Calculated properties

[r²SCAN] Cu2CdHfSe4 (space group I-42m): mass per unit volume = 6.26 g cm⁻³, decomposition energy (negative if stable) = 104 meV/atom, atomisation energy per atom = 3.90 eV atom⁻¹
[r2SCAN+rVV10] CsGaI4 (space group F-43m): mass per unit volume = 3.13 g cm⁻³, decomposition energy (negative if stable) = 137 meV/atom, atomisation energy per atom = 2.51 eV atom⁻¹
[r²SCAN] NiCrSi (space group Cmcm): mass per unit volume = 6.44 g cm⁻³, decomposition energy (negative if stable) = -53 meV/atom, atomisation energy per atom = 4.69 eV atom⁻¹, density of states at the Fermi level = 0.18 per eV per atom
[r²SCAN] TaOsAg₂O₆ (space group P2₁/c): mass per unit volume = 9.65 g cm⁻³, atomisation energy per atom = 5.38 eV atom⁻¹, density of states at the Fermi level = 0.087 per eV per atom